DFT-LDA predicts that ordered MgSe0.5Te0.5 (I-42d) has a calculated band-gap energy of 2.13 eV.